Computed values

[PBEsol+D3] Mg2AgZn2Hg [C2/m] (remark: doubtful: it includes the strain energy of another functional's geometry): energy of mixing from Mg2AgZn3 and Mg2AgHg3 in the R-3m structure = -6.656 meV/atom